Formula & Space group & System & Method & Remark & Result \\
\hline
unsupported 5-cation-layer HfO$_2$ (111) slab cleaved from the cubic Fm-3m phase & - & each surface carrying 4 added H$_2$O per 44 Å² & r2SCAN+rVV10 & not checked against measurements; the film left that phase as it relaxed, and what it became depends on the search; some molecules are loosely bound and turn easily; sensitive to the arrangement of H & relaxation of the metal-layer spacing d_1,2 compared with the bulk crystal (first layer on the side with the higher vacuum energy level) 6.9 %; relaxation of the metal-layer spacing d_2,3 compared with the bulk crystal (first layer on the side with the higher vacuum energy level) 7.4 %; relaxation of the metal-layer spacing d_3,4 compared with the bulk crystal (first layer on the side with the higher vacuum energy level) 7.5 %; relaxation of the metal-layer spacing d_4,5 compared with the bulk crystal (first layer on the side with the higher vacuum energy level) 6.9 % \\
B substituting for Si at the Σ3 (112)[1-10] symmetric tilt grain boundary in fluorite CoSi2 & - & one solute atom per 1.04 nm² & PBEsol & not checked against measurements; the fracture surfaces are metastable & change in Griffith work of interfacial separation per solute atom (Rice-Wang, negative if embrittling), solute at the energetically preferred site on either fracture surface -0.34 eV \\
adsorbed SiH$_2$F$_2$ on Si-terminated TaSi$_2$(10$\bar{1}$2) & - & - & detailed balance with unit sticking on rev-vdW-DF2 & this method missed its lab check on binding energies & log10(k$_{des}$/s⁻¹) at 200 °C 8.8; log10(k$_{des}$/s⁻¹) at 300 °C 10.2; log10(k$_{des}$/s⁻¹) at 400 °C 11.2 \\
α-GaN & - & Na-on-Ga substitution, charge +1, spin 3/2, about C3v symmetry, nucleus: Na with 4 N at 2.22 to 2.23 Å, part of the defect, 2.23 Å from the atom with the most spin & r2SCAN on HSE06 geometries & the isotropic part lacks core polarization & isotropic hyperfine constant A$_{iso}$ of ²³Na -18.3 MHz; ²³Na axial hyperfine parameter b (with A∥ = a + 2b) -1.57 MHz \\
a free-standing (100) film of 6 cation layers cut from rutile (P42/mnm) TiO2 & - & 2×2 cell, with 1 NH3 taken up on each face per 54 Å² cell & LDA on r2SCAN+rVV10 geometries & not checked against measurements; these methods wrongly put other TiO2 phases below rutile & energy above the bulk rutile polymorph (P42/mnm) plus free NH$_3$ at 0 K 163.9 meV per cation \\
single H trapped at an O vacancy in amorphous In–Zn–O with an In:Zn cation ratio of 2:1 & - & average over sites & DD-PBE0 & a learned potential made the glass; not checked against measurements; leaves out sites that trap nothing, so probably too deep for the whole film; some of its traps are shallow in r2SCAN, and may ionise in a larger cell & (+/−) level's depth below the conduction band minimum -0.81 eV; energy separation E$_C$ − E$_T$ for the +1/-1 transition, each charge state having made any downhill hop -1.00 eV \\
Si(100)-(2×1), with one Cl on each dimer atom & - & etch step Cl2(g) → Cl (on the site's neighbour Si) + Cl (on the site's own Si), with the surface's Si-Si (the named bond) parted (the first reaction of Cl2 near the Si-Si dimer bond of (*O)(*Si)(*SiCl)SiCl; O inserted in one of its back bonds), 1.18 nm² cell & HSE06-D3(BJ)//r2SCAN+rVV10 & its k-points omit Γ, so the gap may be too wide & theoretical E$_g$ of the thin slab before reaction, surface states included 2.16 eV; highest occupied level of the slab relative to the vacuum level before reaction -6.61 eV; vacuum-referenced lowest unoccupied eigenvalue of the slab prior to the step -4.45 eV; theoretical thin-slab bandgap (transition state, surface states included) 1.71 eV; theoretical HOMO–LUMO gap of the thin slab with the reaction products adsorbed, including surface states 2.12 eV \\
OH-covered Cu$_2$O(100) (5.6 bridging OH per nm²), a model for native Cu oxide & - & reaction O-H* + WF6 → O-WF5* + HF, surface cell area 1.43 nm², p = 10 Pa & transition-state theory on rev-vdW-DF2//r2SCAN+rVV10 & this method missed its lab check on sticking probabilities & k$_B$ T² d ln k/dT for the reaction from the adsorbed state at 250 °C 0.48 eV; lg(k/s⁻¹) for the reaction starting from the adsorbed state, 250 °C 8.3; log10(k$_{rev}$/s⁻¹) at 250 °C -0.6; log10 of the reactive sticking probability at 250 °C -5.4 \\
Al$_7$BN$_8$ & #8 & H-on-N substitution, ordered alloy, 2a site coordinated by 1 B and 3 Al at an average distance of 1.83 Å & DD-RSH-CAM & a charge may not be stable; the carriers may be the host's own & (0/−) level relative to the valence band maximum 5.20 eV; (0/−) level's depth below the conduction band minimum 0.72 eV; (−/2−) level relative to the valence band maximum 5.40 eV; (−/2−) level's depth below the conduction band minimum 0.52 eV \\
NaBa2O & Cmme & r2SCAN structure, axes a < c < b & r2SCAN+SOC & without dispersion, so weakly bound layers or chains may lie too far apart & ρλ along the a axis at constant λ 40.1 ×10⁻¹⁶ Ω m²; product of bulk resistivity and electron mean free path for current along b, with constant mean free path 32.8 ×10⁻¹⁶ Ω m²; ρ₀λ product along c (constant mean free path approximation) 48.6 ×10⁻¹⁶ Ω m²; ρ$_{0λ}$ from the directionally averaged conductivity in the constant-mean-free-path approximation 39.4 ×10⁻¹⁶ Ω m² \\
the gas-phase dissociation WO(NH2)2 → WO(NH2) + NH2 & - & - & PBE0-D3(BJ)//ωB97X-D3(BJ) & not checked against measurements & BDE at 0 K 4.43 eV \\
m-ZrO$_2$ & - & C interstitial defect, q = -1, S = 1/2, approximately C1 symmetry & HSE06 & this charge is never the stable one & sum of C atomic spin populations 0.57 electrons; sum of O atomic spin populations 0.30 electrons; sum of Zr atomic spin populations 0.14 electrons \\
gas-phase reaction GeCl3(NEtMe) → GeHCl3 + MeN=CHMe & - & - & transition-state theory on r2SCAN-D4//PBE0-D3(BJ) & not checked against measurements & log10[k∞(200 °C)/s⁻¹] -14.9; log10[k∞(300 °C)/s⁻¹] -10.0; log10[k∞(400 °C)/s⁻¹] -6.5 \\
gas-phase reaction Co(mmp)2 → Co(mmp) + mmp & - & mmp: 1-methoxy-2-methyl-2-propoxo & ωB97M(2)//PBE0-D3(BJ) & not checked against measurements; a ground state's spin is unsure & bond dissociation energy at 298 K (as an enthalpy) 445.3 kJ mol⁻¹ \\
Cu(110) surface carrying 8.4 adsorbed nitrogen atoms per nm², with no termination before adsorption & - & surface unit cell of 0.72 nm² & r2SCAN+rVV10 & a rebuilt layer, which a real surface needn't reach; from a provisional projection & mean ICOHP of the intact Cu–Cu back bonds before modification, for surface Cu bonded to 2 N of the added atoms -0.90 eV; ⟨ICOHP⟩ of intact Cu–Cu backbonds, after modification, surface Cu with 2 added N -0.50 eV \\
the reaction H2O* + F* → HF* + OH* on Mo(110) precovered with 10.7 F per nm² & - & 1.12 nm² cell & harmonic transition-state theory on optB88-vdW//rev-vdW-DF2 & the same calculation in rev-vdW-DF2 missed its lab check on clean surfaces' barriers; an adsorbed state may be short-lived; the layer has a lower arrangement that the search missed; the layer rearranges into a higher form than its reference, and a lower one may exist & log10 of the reverse reaction rate per site in s⁻¹ at unit coverages and 300 °C 10.3 \\
fluorine incorporated in place of oxygen in an amorphous Ga-Zn-O network (Ga-to-Zn ratio of 1 to 2) & - & on O site, pre-defect bond distances 1.87 Å to Ga and 1.99/2.20/2.21 Å to Zn & r²SCAN & a learned potential made the glass; not checked against measurements; one site in one model; in a larger cell the conduction band may take its electrons & (+/−) level's depth below the conduction band minimum -0.21 eV \\
gaseous Rh(acac)(C2H4)2⁻ & - & doublet, anion of: (acetylacetonato)bis(ethylene)rhodium & ωB97X-D3(BJ) & - & shortest centre–ligand Rh–O bond distance 2.217 Å; maximum centre-to-ligand Rh–O distance 2.338 Å; shortest centre–ligand Rh–C bond distance 2.095 Å; maximum centre-to-ligand Rh–C distance 2.119 Å; C2H4-Rh-C2H4 angle 133 degrees; smallest C2H4-Rh-O angle 93 degrees \\
O vacancy near the interface of the (001) face of monoclinic HfO$_2$ on amorphous SiO$_2$ & - & layer: amorphous SiO$_2$, distance from interface 2: 0.6 Å, bonded atoms: 1 Hf + 1 Si & r²SCAN & one site in one model; one charge is only metastable; the same calculation in HSE06 missed its lab check & defect level (-1/-2) measured from the valence band edge of monoclinic HfO$_2$ 5.01 eV \\
Ti-doped polar orthorhombic HfO$_2$ (Pca2₁) with Ti on 3.12% of cation sites & - & σ = 0, Hf$_{31}$TiO$_{64}$ SQS (one configuration), monodomain, direction 1 = longest axis, direction 3 = +P defined from the fluorite structure & r²SCAN & not checked against measurements & second-order elastic constant C44 95 GPa; second-order elastic constant C55 88 GPa; second-order elastic constant C66 134 GPa \\
the reaction CHCC* → CHC* + C* on Ir(211) & - & - & harmonic transition-state theory on RPBE//rev-vdW-DF2 & - & log10 k$_{fwd}$ (s⁻¹) at 200 °C -0.3; log10 k$_{fwd}$ (s⁻¹) at 300 °C 1.9; log10 k$_{fwd}$ (s⁻¹) at 400 °C 3.5; log10 of the reverse reaction rate per site in s⁻¹ at unit coverages and 300 °C -3.2 \\
a 4-atom Ag cluster on bare WC(0001), ending in W & - & lowest form found, unreacted with the surface & r2SCAN+rVV10 & this method missed its lab check; a larger cell may hold a lower, longer shape & energy released per atom when isolated adatoms aggregate into the cluster (positive if exothermic) 0.02 eV; energy cost of splitting off one atom as an isolated adatom 0.12 eV; formation energy per atom relative to the bulk metal 0.04 eV; average energy per atom needed to remove all atoms of the cluster from the surface to vacuum as free atoms 3.13 eV; splitting energy into 2-atom + 2-atom adsorbed clusters 0.34 eV \\
bare NiAl(110) & - & F atom (bonded to Al and Ni of the surface; one of 2 alike) of reacted SF4 (split into S (on Al and Ni), 2 × F (on Al and Ni) and 2 × F (on Al)), coverage 1.08 per nm² & PBEsol ΔSCF on r2SCAN+rVV10 geometries & its lab check passed, but had no case like this; other products may be lower & binding energy E$_b$ of the fluorine 1s level with respect to the Fermi energy after calibration to one experimental line 684.23 eV \\
amorphous phase of In-Ga-Zn-O with 2:3:1 cation stoichiometry & - & 14 non-hydroxyl O atoms (those within 4 Å of the defect) at interstitial H (charge -1; as a hydroxyl; nearest metals Ga at 2.3 Å, Ga at 2.4 Å, Ga at 2.5 Å, In at 2.5 Å and In at 2.8 Å) & r²SCAN & not checked against measurements; a learned potential made the glass; it may ionize in a larger cell; metals trap two of the electrons, and in HSE06 such forms are almost never as stable as charge +1; without the cell's charged background, about 0.2 eV higher per unit of positive charge & initial-state contribution to the mean oxygen 1s binding-energy shift from the same atoms in the absence of the defect -0.03 eV \\
WF$_3$Cl$_2$ → WF$_3$Cl + Cl (gas phase) & - & - & PBE0-D3(BJ)//ωB97X-D3(BJ) & not checked against measurements; a ground state's spin is unsure & BDE at 0 K 3.54 eV \\
breaking of the Si-O bond in a cluster model of SiO$_2$, SiF$_3$-OSi(OH)$_3$, on reaction with F⁻ in the aqueous phase & - & 3 additional explicit water molecules, 1 M etchant, associative mechanism & ωB97M-V/SMD//B3LYP-D4 & this method missed its lab check & relative electronic energy of TS4 (Si–O bond breaking, separated reactants set to zero) -99.3 kJ mol⁻¹; electronic energy of the post-reaction complex with respect to the separated reactants -114.9 kJ mol⁻¹ \\
polar orthorhombic (Pca21) Hf0.5Zr0.5O2 with Ca on 3.12% of the cation sites and compensating vacancies on 1.56% of the O sites & - & stress-free, one quasi-random Zr16Hf15CaO63 cell, uniform polarization reversal with oxygen crossing the cation planes, through Pbcm & HSE06 on r2SCAN+rVV10 geometries & - & theoretical E$_g$ (at the transition state) 4.85 eV \\
non-crystalline In-Zn oxide of metal composition In:Zn = 1:3 & - & O atom (bonded to 2 In and 2 Zn at 1.90 to 2.57 Å), quenched, defect-free, sample ID 3 & HSE06 on r2SCAN geometries & such values missed their lab check; a learned potential made the glass & ¹⁷O C_Q 2.22 MHz \\
bare ruthenium(0001) & - & dicarbonyl(cyclopentadienyl)cobalt adsorbed on a full inhibitor layer of aniline (bound by aniline → C6H6N* + ½ H2; 1.9 per nm²), 1.57 nm² surface unit cell & r2SCAN+rVV10 & - & nearest-neighbor distance from the molecule's C to surface Ru 2.07 Å; z(Co, precursor) − z(top heavy atom, undisturbed layer) 0.2 Å; Bader charge of the adsorbate -1.35 e \\
antipolar o-Hf$_{0.5}$Zr$_{0.5}$O$_2$ (010) film (Pbca, freestanding, 5 cation layers thick) & - & Miller indices referred to a 10.0 × 5.2 × 5.1 Å cell, alternating Hf and Zr planes, clean surface & r2SCAN+rVV10 & not checked against measurements & mean cation Bader charge Q$_B$ in cation layer 1 from the higher-vacuum-level side 2.58 e; mean cation Bader charge Q$_B$ in cation layer 2 from the higher-vacuum-level side 2.66 e; mean cation Bader charge Q$_B$ in cation layer 3 from the higher-vacuum-level side 2.67 e; mean cation Bader charge Q$_B$ in cation layer 4 from the higher-vacuum-level side 2.66 e; mean cation Bader charge Q$_B$ in cation layer 5 from the higher-vacuum-level side 2.58 e \\
gaseous ZnCl2(AsH3) & - & name: (arsine)dichlorozinc & CCSD(T)//ωB97X-D3(BJ) & not checked against measurements & VIE 10.51 eV; VEA 0.25 eV; adiabatic electron affinity 0.86 eV; negative-ion vertical detachment energy 2.26 eV \\
gas-phase dissociative ionization e⁻ + Ni(CO)3(thf) → Ni(CO)3 + THF⁺ + 2 e⁻ & - & thf: tetrahydrofuran & PBE0-D3(BJ)//ωB97X-D3(BJ) & not checked against measurements & E$_{th}$ (thermochemical, 0 K) 9.43 eV \\